Simulation summary

r2SCAN with a full core hole run on Ga-Zn-O in the amorphous phase (Ga:Zn at. ratio 2:1), O atom (of a hydroxyl; neighbours Ga at 1.84 Å (which has 4 O), Ga at 1.92 Å (5 O); H at 0.993 Å; 0.99 Å from the defect) at interstitial H (charge +1; as a hydroxyl; nearest metals Ga at 2.3 Å, Ga at 2.4 Å, Ga at 2.6 Å, Ga at 3.3 Å and Ga at 3.3 Å), broadening width 1 eV, energies corrected to reproduce the experimental peak in ZnO (remark: such values missed their lab check; a learned potential made the glass) finished: O K-edge absorption threshold (taken at a cross-section of 0.25 Mb) = 534.18 eV, centroid energy of the O K-edge absorption spectrum between 528 and 548 eV = 539.99 eV, O K-edge XANES peak energy (peak 1 of 2) = 536.4 eV, O K-edge XAS peak position (peak 2 of 2) = 540.3 eV
r2SCAN with a full core hole run on amorphous Ga-Zn oxide (Ga:Zn = 1:2), O atom (neighbours Ga at 1.84 Å (which has 4 O), Zn at 1.87 Å (4 O), Zn at 1.99 Å (4 O); 2.63 Å from the defect) at an O vacancy (charge +2; the missing O was bonded to 1 Ga and 2 Zn; nearest metals Zn at 2.1 Å, Ga at 2.5 Å, Zn at 2.5 Å, Ga at 2.6 Å and Ga at 3.7 Å), 1 eV broadening, energy scale calibrated to ZnO's measured peak (remark: such values missed their lab check; a learned potential made the glass) finished: O K-edge absorption threshold (taken at a cross-section of 0.25 Mb) = 532.25 eV, centroid energy of the O K-edge absorption spectrum between 528 and 548 eV = 538.64 eV, O K-edge XANES peak energy (peak 1 of 3) = 533.7 eV, O K-edge XAS peak position (peak 2 of 3) = 536.7 eV, photon energy at the 3rd of 3 O K-edge absorption maxima = 544.3 eV
r2SCAN with half a core hole run on In-Ga-O in the amorphous phase (In:Ga at. ratio 1:2), O atom (of a hydroxyl; neighbours Ga at 1.97 Å (which has 4 O), In at 2.21 Å (6 O), In at 2.42 Å (6 O); H at 0.995 Å; 1.0 Å from the defect) at interstitial H (charge +1; as a hydroxyl; nearest metals Ga at 2.3 Å, In at 2.6 Å, In at 2.6 Å, Ga at 2.7 Å and Ga at 2.7 Å), broadening width 1 eV, energies corrected to reproduce the experimental peak in ZnO (remark: such values missed their lab check; a learned potential made the glass) finished: O K-edge absorption threshold (taken at a cross-section of 0.25 Mb) = 533.77 eV, centroid energy of the O K-edge absorption spectrum between 528 and 548 eV = 540.19 eV, O K-edge XANES peak energy (peak 1 of 2) = 535.9 eV, O K-edge XAS peak position (peak 2 of 2) = 540.5 eV
r2SCAN with a full core hole run on a-InGaZnO₄ (cooling rate 270 K/ps), O atom (neighbours Ga at 1.78 Å (which has 4 O), Ga at 1.95 Å (5 O), Ga at 1.96 Å (5 O)), pristine structure from quench run 7, 1 eV line broadening, absolute energy scale set by the measured peak of ZnO (remark: such values missed their lab check; a learned potential made the glass) finished: O K-edge absorption threshold (taken at a cross-section of 0.25 Mb) = 532.52 eV, centroid energy of the O K-edge absorption spectrum between 528 and 548 eV = 538.85 eV, O K-edge XANES peak energy (peak 1 of 4) = 535.1 eV, O K-edge XAS peak position (peak 2 of 4) = 537.8 eV, photon energy at the 3rd of 4 O K-edge absorption maxima = 540.2 eV, position of the 4th of 4 absorption peaks at the O K edge = 544.3 eV
LAK with a full core hole on r2SCAN geometries run on amorphous InGaZnO_x (In/Ga/Zn molar ratio 2/1/3), O atom (neighbours Zn at 1.93 Å (which has 3 O), Zn at 1.99 Å (4 O), Zn at 2.03 Å (4 O), Zn at 2.04 Å (4 O)), pristine structure from quench run 7, 1 eV line broadening, absolute energy scale set by the measured peak of ZnO (remark: such values missed their lab check; a learned potential made the glass) finished: O K-edge absorption threshold (taken at a cross-section of 0.25 Mb) = 532.06 eV, centroid energy of the O K-edge absorption spectrum between 528 and 548 eV = 538.15 eV, O K-edge XANES peak energy (peak 1 of 3) = 534.9 eV, O K-edge XAS peak position (peak 2 of 3) = 537.2 eV, photon energy at the 3rd of 3 O K-edge absorption maxima = 541.7 eV
r2SCAN with a full core hole run on amorphous In-Ga-Zn oxide (In:Ga:Zn = 3:2:1), O atom (of those within 4 Å) whose 1s level changes most at an O vacancy (charge 0) (remark: such values missed their lab check; a learned potential made the glass; some sites may ionize in a larger cell; some sites aren't minima in HSE06; some sites include a lasting rearrangement of the glass) finished: arithmetic mean of the oxygen K-edge onsets of 32 sites (defined at 0.25 Mb, 1 eV spectral broadening, energy axis calibrated with the measured ZnO peak) = 531.68 eV, O K-edge onset (σ = 0.25 Mb, 1 eV broadening, calibrated to expt. ZnO peak, min. of 32 sites) = 530.29 eV, highest site-resolved O K-edge NEXAFS onset (32 sites, threshold of 0.25 Mb, spectra broadened by 1 eV and calibrated to the experimental peak of ZnO) = 532.85 eV, SD (1σ) of the O K-edge XANES onset energy over 32 sites = 0.60 eV, average O K-edge XAS onset for the 7 atoms with 2 In and 1 Ga nearest neighbors (σ_abs = 0.25 Mb, 1 eV broadening, calibrated against the measured peak of ZnO) = 531.68 eV, site-averaged O K-edge XANES onset energy (3 sites with 3 In nearest neighbors, 0.25 Mb cross-section criterion, 1 eV broadening, energy scale aligned with the measured ZnO peak) = 530.90 eV
r2SCAN with a full core hole run on amorphous In-Ga oxide (In:Ga = 2:1), hydroxyl's O at interstitial H (charge +1) (remark: such values missed their lab check; a learned potential made the glass; some sites include a lasting rearrangement of the glass) finished: arithmetic mean of the oxygen K-edge onsets of 33 sites (defined at 0.25 Mb, 1 eV spectral broadening, energy axis calibrated with the measured ZnO peak) = 533.42 eV, O K-edge onset (σ = 0.25 Mb, 1 eV broadening, calibrated to expt. ZnO peak, min. of 33 sites) = 532.59 eV, highest site-resolved O K-edge NEXAFS onset (33 sites, threshold of 0.25 Mb, spectra broadened by 1 eV and calibrated to the experimental peak of ZnO) = 534.40 eV, SD (1σ) of the O K-edge XANES onset energy over 33 sites = 0.43 eV, site-averaged O K-edge XANES onset energy (7 sites with 2 In nearest neighbors, 0.25 Mb cross-section criterion, 1 eV broadening, energy scale aligned with the measured ZnO peak) = 532.92 eV, average O K-edge XAS onset for the 4 atoms with 2 In and 1 Ga nearest neighbors (σ_abs = 0.25 Mb, 1 eV broadening, calibrated against the measured peak of ZnO) = 533.48 eV
r2SCAN with half a core hole run on non-crystalline In₂O₃, O atom (neighbours In at 2.09 Å (which has 6 O), In at 2.12 Å (6 O), In at 2.16 Å (6 O), In at 2.26 Å (6 O)), pristine structure from quench run 6, 1 eV line broadening, absolute energy scale set by the measured peak of ZnO (remark: such values missed their lab check; a learned potential made the glass) finished: O K-edge absorption threshold (taken at a cross-section of 0.25 Mb) = 531.79 eV, centroid energy of the O K-edge absorption spectrum between 528 and 548 eV = 538.63 eV, O K-edge XANES peak energy (peak 1 of 2) = 533.4 eV, O K-edge XAS peak position (peak 2 of 2) = 540.4 eV
LAK with a full core hole on r2SCAN geometries run on amorphous In-Ga oxide (In:Ga = 1:5), O atom (neighbours Ga at 1.88 Å (which has 5 O), Ga at 1.89 Å (5 O), Ga at 1.98 Å (4 O); 2.93 Å from the defect) at an O vacancy (charge 0; the missing O was bonded to 3 Ga; nearest metals Ga at 1.4 Å, Ga at 1.7 Å, Ga at 2.8 Å, Ga at 3.1 Å and Ga at 3.3 Å), 1 eV broadening, energy scale calibrated to ZnO's measured peak (remark: such values missed their lab check; a learned potential made the glass; includes a lasting rearrangement of the glass) finished: O K-edge absorption threshold (taken at a cross-section of 0.25 Mb) = 531.60 eV, centroid energy of the O K-edge absorption spectrum between 528 and 548 eV = 539.28 eV, O K-edge XANES peak energy (peak 1 of 4) = 534.7 eV, O K-edge XAS peak position (peak 2 of 4) = 536.7 eV, photon energy at the 3rd of 4 O K-edge absorption maxima = 539.4 eV, position of the 4th of 4 absorption peaks at the O K edge = 542.2 eV
LAK with a full core hole on r2SCAN geometries run on amorphous InGaZnO_x (In/Ga/Zn molar ratio 1/4/1), O atom (neighbours Ga at 1.81 Å (which has 4 O), Ga at 1.92 Å (5 O), In at 2.15 Å (6 O)), pristine structure from quench run 6, 1 eV line broadening, absolute energy scale set by the measured peak of ZnO (remark: such values missed their lab check; a learned potential made the glass) finished: O K-edge absorption threshold (taken at a cross-section of 0.25 Mb) = 532.18 eV, centroid energy of the O K-edge absorption spectrum between 528 and 548 eV = 538.76 eV, O K-edge XANES peak energy (peak 1 of 3) = 534.4 eV, O K-edge XAS peak position (peak 2 of 3) = 540.0 eV, photon energy at the 3rd of 3 O K-edge absorption maxima = 542.9 eV
r2SCAN with half a core hole run on amorphous InGaZnO_x (In/Ga/Zn molar ratio 10/1/1), O atom (neighbours Ga at 1.84 Å (which has 4 O), In at 2.02 Å (6 O), In at 2.10 Å (6 O); 2.98 Å from the defect) at an O vacancy (charge 0; the missing O was bonded to 2 Ga and 1 Zn; nearest metals Ga at 1.5 Å, Ga at 1.7 Å, Zn at 2.1 Å, Ga at 3.2 Å and In at 3.5 Å), broadening width 1 eV, energies corrected to reproduce the experimental peak in ZnO (remark: such values missed their lab check; a learned potential made the glass; it may ionize in a larger cell) finished: O K-edge absorption threshold (taken at a cross-section of 0.25 Mb) = 532.01 eV, centroid energy of the O K-edge absorption spectrum between 528 and 548 eV = 539.11 eV, O K-edge XANES peak energy (peak 1 of 3) = 533.5 eV, O K-edge XAS peak position (peak 2 of 3) = 538.2 eV, photon energy at the 3rd of 3 O K-edge absorption maxima = 541.4 eV
r2SCAN with half a core hole run on amorphous In-Zn oxide (In:Zn = 1:5), O atom (of a hydroxyl; neighbours Zn at 2.01 Å (which has 4 O), Zn at 2.10 Å (4 O), In at 2.15 Å (5 O); H at 0.997 Å; 1.0 Å from the defect) at interstitial H (charge +1; as a hydroxyl; nearest metals Zn at 2.4 Å, Zn at 2.4 Å, Zn at 2.5 Å, Zn at 2.6 Å and Zn at 2.7 Å), 1 eV broadening, energy scale calibrated to ZnO's measured peak (remark: such values missed their lab check; a learned potential made the glass; includes a lasting rearrangement of the glass) finished: O K-edge absorption threshold (taken at a cross-section of 0.25 Mb) = 533.35 eV, centroid energy of the O K-edge absorption spectrum between 528 and 548 eV = 540.30 eV, O K-edge XANES peak energy (peak 1 of 3) = 536.3 eV, O K-edge XAS peak position (peak 2 of 3) = 538.4 eV, photon energy at the 3rd of 3 O K-edge absorption maxima = 541.1 eV
r2SCAN with half a core hole run on Ga-Zn-O in the amorphous phase (Ga:Zn at. ratio 5:1), O atom (neighbours Ga at 1.78 Å (which has 4 O), Zn at 1.95 Å (5 O), Zn at 1.97 Å (4 O); 3.54 Å from the defect) at an O vacancy (charge 0; the missing O was bonded to 3 Ga and 1 Zn; nearest metals Ga at 1.6 Å, Ga at 1.8 Å, Ga at 2.1 Å, Zn at 2.7 Å and Ga at 3.5 Å), broadening width 1 eV, energies corrected to reproduce the experimental peak in ZnO (remark: such values missed their lab check; a learned potential made the glass) finished: O K-edge absorption threshold (taken at a cross-section of 0.25 Mb) = 532.22 eV, centroid energy of the O K-edge absorption spectrum between 528 and 548 eV = 539.19 eV, O K-edge XANES peak energy (peak 1 of 2) = 534.8 eV, O K-edge XAS peak position (peak 2 of 2) = 540.4 eV
r2SCAN with half a core hole run on amorphous In-Ga-Zn oxide (In:Ga:Zn = 2:1:1), O atom (neighbours Ga at 1.80 Å (which has 4 O), In at 2.09 Å (6 O), In at 2.19 Å (5 O)), defect-free, quenched sample 7, 1 eV broadening, energy scale calibrated to ZnO's measured peak (remark: such values missed their lab check; a learned potential made the glass) finished: O K-edge absorption threshold (taken at a cross-section of 0.25 Mb) = 532.07 eV, centroid energy of the O K-edge absorption spectrum between 528 and 548 eV = 538.82 eV, O K-edge XANES peak energy (peak 1 of 3) = 534.3 eV, O K-edge XAS peak position (peak 2 of 3) = 536.8 eV, photon energy at the 3rd of 3 O K-edge absorption maxima = 540.2 eV
r2SCAN with half a core hole run on Ga-Zn-O in the amorphous phase (Ga:Zn at. ratio 1:1), mean spectrum of 8 random O atoms, pristine structure from quench run 4, 1 eV line broadening, absolute energy scale set by the measured peak of ZnO (remark: such values missed their lab check; a learned potential made the glass) finished: O K-edge absorption threshold (taken at a cross-section of 0.25 Mb) = 532.40 eV, centroid energy of the O K-edge absorption spectrum between 528 and 548 eV = 539.18 eV, O K-edge XANES peak energy (peak 1 of 2) = 535.2 eV, O K-edge XAS peak position (peak 2 of 2) = 538.0 eV
r2SCAN with half a core hole run on amorphous InGaZnO_x (In/Ga/Zn molar ratio 1/3/6), random O atom, undefected (remark: such values missed their lab check; a learned potential made the glass) finished: arithmetic mean of the oxygen K-edge onsets of 64 sites (defined at 0.25 Mb, 1 eV spectral broadening, energy axis calibrated with the measured ZnO peak) = 532.20 eV, O K-edge onset (σ = 0.25 Mb, 1 eV broadening, calibrated to expt. ZnO peak, min. of 64 sites) = 530.78 eV, highest site-resolved O K-edge NEXAFS onset (64 sites, threshold of 0.25 Mb, spectra broadened by 1 eV and calibrated to the experimental peak of ZnO) = 533.55 eV, SD (1σ) of the O K-edge XANES onset energy over 64 sites = 0.52 eV, average O K-edge XAS onset for the 8 atoms with 2 Ga and 1 Zn nearest neighbors (σ_abs = 0.25 Mb, 1 eV broadening, calibrated against the measured peak of ZnO) = 532.63 eV, average O K-edge XAS onset for the 3 atoms with 2 Ga and 2 Zn nearest neighbors (σ_abs = 0.25 Mb, 1 eV broadening, calibrated against the measured peak of ZnO) = 533.17 eV
LAK with a full core hole on r2SCAN geometries run on In-Zn-O in the amorphous phase (In:Zn at. ratio 2:1), O atom (neighbours In at 2.07 Å (which has 6 O), In at 2.09 Å (5 O), In at 2.11 Å (6 O)), pristine structure from quench run 2, 1 eV line broadening, absolute energy scale set by the measured peak of ZnO (remark: such values missed their lab check; a learned potential made the glass) finished: O K-edge absorption threshold (taken at a cross-section of 0.25 Mb) = 531.11 eV, centroid energy of the O K-edge absorption spectrum between 528 and 548 eV = 538.40 eV, O K-edge XANES peak energy (peak 1 of 4) = 533.0 eV, O K-edge XAS peak position (peak 2 of 4) = 536.0 eV, photon energy at the 3rd of 4 O K-edge absorption maxima = 539.3 eV, position of the 4th of 4 absorption peaks at the O K edge = 541.1 eV
r2SCAN with half a core hole run on amorphous In-Ga-Zn oxide (In:Ga:Zn = 1:1:2), O atom (neighbours Zn at 1.90 Å (which has 4 O), Zn at 2.04 Å (4 O), In at 2.14 Å (5 O), In at 2.39 Å (6 O)), defect-free, quenched sample 8, 1 eV broadening, energy scale calibrated to ZnO's measured peak (remark: such values missed their lab check; a learned potential made the glass) finished: O K-edge absorption threshold (taken at a cross-section of 0.25 Mb) = 531.50 eV, centroid energy of the O K-edge absorption spectrum between 528 and 548 eV = 538.55 eV, O K-edge XANES peak energy (peak 1 of 5) = 533.7 eV, O K-edge XAS peak position (peak 2 of 5) = 535.1 eV, photon energy at the 3rd of 5 O K-edge absorption maxima = 536.9 eV, position of the 4th of 5 absorption peaks at the O K edge = 539.5 eV